Simulation summary

r2SCAN gives YZnP in P-6m2 a c-axis resistivity scaling figure of merit (ρ<sub>0λ</sub>) of 86.16 10⁻¹⁶ Ω m².
r2SCAN predicts that TiCuZn in P6<sub>3</sub>/mmc has a c-axis resistivity scaling figure of merit (ρ<sub>0λ</sub>) of 8.871 10⁻¹⁶ Ω m².
r2SCAN predicts that Hf<sub>2</sub>Zr<sub>3</sub>Cu in P4/mmm has a c-axis resistivity scaling figure of merit (ρ<sub>0λ</sub>) of 19.61 10⁻¹⁶ Ω m².
r2SCAN predicts that BaNiGa in P6<sub>3</sub>/mmc has a c-axis resistivity scaling figure of merit (ρ<sub>0λ</sub>) of 19.54 10⁻¹⁶ Ω m².
r2SCAN predicts that ZnY<sub>2</sub>ScN in P4/mmm has a c-axis resistivity scaling figure of merit (ρ<sub>0λ</sub>) of 19.37 10⁻¹⁶ Ω m².
PBEsol predicts that InCu<sub>3</sub>O<sub>2</sub> in R-3m (at a pressure of 15 GPa) has a c-axis resistivity scaling figure of merit (ρ<sub>0λ</sub>) of 55.43 10⁻¹⁶ Ω m².
r2SCAN predicts that Hf<sub>2</sub>Ge in I4/mcm has a c-axis resistivity scaling figure of merit (ρ<sub>0λ</sub>) of 10.61 10⁻¹⁶ Ω m².
r2SCAN predicts that Pd<sub>2</sub>Au<sub>2</sub>Zn in I4/mmm has a c-axis resistivity scaling figure of merit (ρ<sub>0λ</sub>) of 11.79 10⁻¹⁶ Ω m².
PBEsol predicts that NbMoN in P4/nmm has a c-axis resistivity scaling figure of merit (ρ<sub>0λ</sub>) of 46.37 10⁻¹⁶ Ω m², a ν<sub>VRH</sub> of 0.266, a longitudinal acoustic velocity (polycrystalline average) of 7.671 km/s, a polycrystalline transverse sound velocity of 4.332 km/s and an elastic Debye temperature θ<sub>D</sub> of 623.6 K.
PBEsol gives tetragonal BaPdAlSi2 in #119 (on the lattice of CaPdAlSi2) a c-axis resistivity scaling figure of merit (ρ<sub>0λ</sub>) of 27.78 10⁻¹⁶ Ω m².
r2SCAN gives TaZn in P4/mmm a c-axis resistivity scaling figure of merit (ρ<sub>0λ</sub>) of 23.46 10⁻¹⁶ Ω m².
r2SCAN gives Pd<sub>2</sub>Si (palladium silicide) in P4/nmm a c-axis resistivity scaling figure of merit (ρ<sub>0λ</sub>) of 36.99 10⁻¹⁶ Ω m².
r2SCAN predicts that Ni3CuSn2 in P6/mmm has a c-axis resistivity scaling figure of merit (ρ<sub>0λ</sub>) of 8.494 10⁻¹⁶ Ω m².
r2SCAN+D3(BJ) predicts that Li<sub>2</sub>B in R-3m has a c-axis resistivity scaling figure of merit (ρ<sub>0λ</sub>) of 29.45 10⁻¹⁶ Ω m².
r2SCAN predicts that HfTaNbRu<sub>3</sub> in P4mm has a c-axis resistivity scaling figure of merit (ρ<sub>0λ</sub>) of 8.542 10⁻¹⁶ Ω m².
r2SCAN predicts that CuGaGe in P4/nmm has a c-axis resistivity scaling figure of merit (ρ<sub>0λ</sub>) of 9.979 10⁻¹⁶ Ω m².
r2SCAN predicts that ZrNiP in P63/mmc has a c-axis resistivity scaling figure of merit (ρ<sub>0λ</sub>) of 11.38 10⁻¹⁶ Ω m².
PBEsol predicts that YTiB4 in P6/mmm (on the lattice of YZrB4) has a c-axis resistivity scaling figure of merit (ρ<sub>0λ</sub>) of 15.37 10⁻¹⁶ Ω m².
PBEsol predicts that Cu5Si in R32 has a c-axis resistivity scaling figure of merit (ρ<sub>0λ</sub>) of 10.83 10⁻¹⁶ Ω m².
r2SCAN gives Ru<sub>4</sub>GeSi in P4/mmm a c-axis resistivity scaling figure of merit (ρ<sub>0λ</sub>) of 5.873 10⁻¹⁶ Ω m².
r2SCAN gives HfTi<sub>3</sub>P<sub>2</sub> in I4mm a c-axis resistivity scaling figure of merit (ρ<sub>0λ</sub>) of 43.30 10⁻¹⁶ Ω m².
r2SCAN gives Hf<sub>2</sub>Co in I4/mcm a c-axis resistivity scaling figure of merit (ρ<sub>0λ</sub>) of 15.56 10⁻¹⁶ Ω m².
PBEsol predicts that SrZnPdGe<sub>2</sub> in I-4m2 (constrained to the SrMgPdGe<sub>2</sub> lattice) has a c-axis resistivity scaling figure of merit (ρ<sub>0λ</sub>) of 15.26 10⁻¹⁶ Ω m².
r2SCAN predicts that WPtAu in I4mm has a c-axis resistivity scaling figure of merit (ρ<sub>0λ</sub>) of 13.53 10⁻¹⁶ Ω m².
r2SCAN predicts that NbTiB4 in P6/mmm has a c-axis resistivity scaling figure of merit (ρ<sub>0λ</sub>) of 8.900 10⁻¹⁶ Ω m².
r2SCAN gives CaAuCuGe<sub>2</sub> in I-4m2 a c-axis resistivity scaling figure of merit (ρ<sub>0λ</sub>) of 10.49 10⁻¹⁶ Ω m².
PBEsol gives Au<sub>3</sub>AgCu<sub>2</sub> in P4/mmm a c-axis resistivity scaling figure of merit (ρ<sub>0λ</sub>) of 10.14 10⁻¹⁶ Ω m².
PBEsol predicts that YTiNb<sub>2</sub>Ge<sub>2</sub> in P4mm (constrained to the YScNb<sub>2</sub>Ge<sub>2</sub> lattice) has a c-axis resistivity scaling figure of merit (ρ<sub>0λ</sub>) of 20.75 10⁻¹⁶ Ω m².
r2SCAN predicts that Mg<sub>2</sub>ScPd<sub>3</sub> in P4/mmm has a c-axis resistivity scaling figure of merit (ρ<sub>0λ</sub>) of 8.040 10⁻¹⁶ Ω m².
PBEsol gives Ni2PdZn3 in P4/mmm (on the lattice of Rh2PdZn3) a c-axis resistivity scaling figure of merit (ρ<sub>0λ</sub>) of 9.796 10⁻¹⁶ Ω m².
PBEsol predicts that Ta2V2CN in P3m1 (on the lattice of Ta2Nb2CN) has a c-axis resistivity scaling figure of merit (ρ<sub>0λ</sub>) of 15.44 10⁻¹⁶ Ω m².
r2SCAN predicts that MgRh3In2 in P-3m1 has a c-axis resistivity scaling figure of merit (ρ<sub>0λ</sub>) of 29.95 10⁻¹⁶ Ω m².